Simulation summary

With r²SCAN+rVV10, we obtain for a nonpolar o-phase (Pbcn) HfO2 (011) film with 8 layers of metal ions and vacuum on both sides (indexing cell 4.9 Å × 5.7 Å × 5.2 Å, H2O uptake of 3 per 38 Å² per side) (remark: not checked against measurements) a mean d(M–OH) for surface OH bonded to 2 cations of 2.14 Å, an average Bader charge of surface OH bonded to 2 cations of -0.69 e, a mean metal–ligand bond length of surface H2O species attached to 1 metal centre of 2.28 Å and an average Bader charge of surface H2O bonded to 1 cation of 0.01 e.